{"compound": "α-AlF3", "space_group": "R-3c", "system": "Ta on Al's site", "method": "DD-RSH-CAM", "Ta–F nearest-neighbour bond length for charge -1 [Å]": 1.91, "Ta displacement from the ideal lattice site, charge state -1 [Å]": 0.60, "Ta–F nearest-neighbour bond length for charge -2 [Å]": 2.01, "Ta displacement from the ideal lattice site, charge state -2 [Å]": 0.60}